* gas-phase abstraction Ir(acac)3 + CH3 → Ir(CH3C(O)CHC(CH2)O)(acac)2 + CH4, acac: acetylacetonate: ωB97X-D3(BJ) q_Hirshfeld(Ir) in product 1 0.37 e, distance between the newly bonded C and H atoms in the second product 1.10 angstrom, MBO(C–H) for the new bond in the second product 1.00, C Hirshfeld charge (product 2) -0.17 e
* abstraction reaction H + Ir(Me-amd)(CO)2 → H2 + Ir(CH3NC(CH2)NCH3)(CO)2 (gas phase), Me-amd: N,N'-dimethylacetamidinate: ωB97X-D3(BJ) q_Hirshfeld(Ir) in product 1 0.07 e, interatomic distance for the second product's new H-H bond 0.76 angstrom, H–H Mayer bond order (newly formed bond, second product) 1.00